Task: estimate the SevenNet-l3i5 (machine-learned potential) result for L12 Pd3Fe (under biaxial strain of +4.5% in the (110) plane, other dimensions fixed).
Answer: energy relative to the unstrained cell 77.00 meV/atom and mean in-plane stress, positive in tension 17.42 GPa

Task: estimate the r2SCAN+D3(BJ) result for MgCd4S4Se (R3m, no. 160) (+0.8% (11-20) biaxial strain).
Answer: energy relative to the unstrained cell 0.888 meV/atom and mean in-plane stress, positive in tension 0.711 GPa

Task: estimate the PBEsol result for MgCdTe2 (R3m) (-1% uniaxial strain along [0001]).
Answer: energy relative to the unstrained cell 0.495 meV/atom and uniaxial stress, positive in tension -0.448 GPa

Q: What does MS-B86bl give for CdHgZn2Se4 (P-42m) (+1.5% shear strain between [110] and [001])?
A: The energy relative to the unstrained cell is -0.012 meV/atom and the shear stress is 0.356 GPa.

Task: estimate the LDA result for Pb2TlKCl6 (R3, no. 146) (+2% (10-10) biaxial strain).
Answer: energy relative to the unstrained cell 0.856 meV/atom and mean in-plane stress, positive in tension 0.250 GPa

Task: estimate the PBEsol result for AlGa3PAs3 (Pmm2, no. 25) (uniaxial [010] strain of +0.75%).
Answer: energy relative to the unstrained cell 0.444 meV/atom and uniaxial stress, positive in tension 0.857 GPa

Task: estimate the PBEsol result for Sc2S3 (R-3c, no. 167) (+0.8% (11-20) biaxial strain).
Answer: energy relative to the unstrained cell 0.998 meV/atom and mean in-plane stress, positive in tension 0.972 GPa

Task: estimate the PET-OMAD-S (machine-learned potential) result for ZrNbAs (I4/mmm) (+1.6% biaxial strain in the (001) plane).
Answer: energy relative to the unstrained cell 7.051 meV/atom and mean in-plane stress, positive in tension 3.846 GPa